DFT results

With r2SCAN, we obtain for AcOH (R3̄m) an elastic stiffness constant C33 of 120.3 GPa, an elastic stiffness constant C44 of 36.61 GPa, a νH of 0.274, a longitudinal sound speed in the polycrystalline material of 4.205 km s⁻¹, a polycrystalline shear wave velocity of 2.347 km s⁻¹ and a Debye temperature ΘD from the average sound velocity of 298.6 K.
With PBEsol, we obtain for Zn₃Ru₂Y (P6/mmm) an elastic stiffness constant C33 of 280.2 GPa, an elastic stiffness constant C44 of 60.97 GPa, a νH of 0.341, a longitudinal sound speed in the polycrystalline material of 4.971 km s⁻¹, a polycrystalline shear wave velocity of 2.441 km s⁻¹ and a Debye temperature ΘD from the average sound velocity of 323.5 K.
With rev-vdW-DF2, we obtain for InScSe₃ (R3m) (on the lattice of YInSe3) an elastic stiffness constant C33 of 22.42 GPa, an elastic stiffness constant C44 of 10.01 GPa and a νH of 0.202.
With r2SCAN, we obtain for AlIn₃NSb₃ (P3m1) an elastic stiffness constant C33 of 109.0 GPa, an elastic stiffness constant C44 of 19.55 GPa, a νH of 0.374, an empirically estimated Vickers hardness of 2.185 GPa, a longitudinal sound speed in the polycrystalline material of 3.625 km s⁻¹ and a polycrystalline shear wave velocity of 1.626 km s⁻¹.
Calculations on PbBeN₂ (I4̄2d) with PBEsol yield an elastic stiffness constant C33 of 208.1 GPa, an elastic stiffness constant C44 of 110.2 GPa, a νH of 0.263, a longitudinal sound speed in the polycrystalline material of 5.412 km s⁻¹, a polycrystalline shear wave velocity of 3.072 km s⁻¹ and a Debye temperature ΘD from the average sound velocity of 447.2 K.
With r2SCAN, we obtain for PtW₈ (I4/mmm) an elastic stiffness constant C33 of 474.1 GPa, an elastic stiffness constant C44 of 122.6 GPa, a νH of 0.335, a longitudinal sound speed in the polycrystalline material of 4.900 km s⁻¹, a polycrystalline shear wave velocity of 2.444 km s⁻¹ and a Debye temperature ΘD from the average sound velocity of 324.5 K.
Calculations on AuCaP (I4̄m2) with PBEsol yield an elastic stiffness constant C33 of 166.8 GPa, an elastic stiffness constant C44 of 24.67 GPa, a νH of 0.348, a longitudinal sound speed in the polycrystalline material of 4.064 km s⁻¹, a polycrystalline shear wave velocity of 1.963 km s⁻¹ and a Debye temperature ΘD from the average sound velocity of 239.1 K.
With r2SCAN, we obtain for Mo₅Mn₄V (P4/mmm) (remark: doubtful: a missing or small moment may come from starting with too little spin, or none) an elastic stiffness constant C33 of 407.4 GPa and an elastic stiffness constant C44 of 93.42 GPa.